Ti4AsInN2 in P-6m2 by PET-OMat-S (machine-learned potential) => formation energy -1.20 eV per atom